## NbTaLi$_{6}$O$_{8}$ (space group P-1)
MACE-MPA-0 (machine-learned potential) results
remark: doubtful: the cell and its end members may not have kept one structure
energy of mixing ΔE$_{mix}$ (reference states: Li$_{3}$TaO$_{4}$ and Li$_{3}$NbO$_{4}$, both in space group C2/m): -0.830 meV atom⁻¹